Simulation summary

1. SrFeNO₂ in P4/mmm, #123: PBEsol ΔEf -1.3 eV/atom
2. SnBiSbTe4, sheet: MACE-MPA-0 (machine-learned potential) ΔEf -0.2 eV/atom
3. Li3Cu3PAs in P3m1: MACE-MPA-0 (machine-learned potential) ΔEf -0.4 eV/atom
4. ordered GeS₀.₄Te₀.₆ in I4/mmm, #139: PBEsol ΔEf -0.1 eV/atom
5. stishovite (silicon dioxide) in P4₂/mnm, #136: LDA (remark: doubtful: it includes the strain energy of another functional's geometry) ΔEf -3.1 eV/atom [lab value: formation enthalpy = -874.4 kJ/mol (stishovite, 298 K)]
6. HfZr₂TiN₄ in C2/m, #12: PBEsol ΔEf -1.9 eV/atom
7. Y4GaAlAs6 in P3m1: r²SCAN ΔEf -1.0 eV/atom
8. ordered AlP₀.₇₅As₀.₂₅ in R3m, #160: BLYP ΔEf -0.9 eV/atom
9. ordered GaSb₀.₇₅P₀.₂₅ in P4̄3m, #215: PBE ΔEf -0.2 eV/atom
10. ordered Na₀.₂₅Li₀.₇₅H in Pmmm, #47: PET-OMat-S (machine-learned potential) ΔEf -0.3 eV/atom
11. AlIn₂GaO₆ in R3, #146: vdW-DF ΔEf -2.0 eV/atom
12. IrCoCuAl in F4̄3m, #216: PBE ΔEf -0.3 eV/atom
13. Au₁₀CdSn in C2, #5: PBE ΔEf -0.1 eV/atom
14. Co₂PdSi₆ in P3̄m1, #164: WC (remark: doubtful: it includes the strain energy of another functional's geometry) ΔEf -0.5 eV/atom
15. BiAl₃O₆ in R3, #146: PBEsol (remark: doubtful: it includes the strain energy of another functional's geometry) ΔEf -2.6 eV/atom
16. K₂CoSiO₄ in Pc, #7: PBE+U ΔEf -2.3 eV/atom